Calculated properties

CsRbOsO4 (I-4); r2SCAN; bulk modulus K 16 GPa
Au2Cu3NiGa2 (Amm2); MACE-MPA-0 (machine-learned potential); bulk modulus K 124 GPa
Gd9ZnGa2 (Cmmm); r2SCAN; bulk modulus K 47 GPa
Mg2AsBiO6 (R3); PBEsol; bulk modulus K 140 GPa